We ran r²SCAN on NbCr6Mo in P4/mmm, tetragonal (under +3.38% shear between [100] and [001]) and found that its density of electronic states g(E) within roughly 0.2 eV on either side of the Fermi level is 0.506 states/eV per atom, its E(ε) − E(0) is 4.148 meV/atom and its shear stress component is 3.002 GPa.

When ordered Mg0.8Zn0.2Te in R-3m, rhombohedral is calculated with N12, the density of electronic states g(E) within roughly 0.2 eV on either side of the Fermi level is 0.195 states/eV per atom.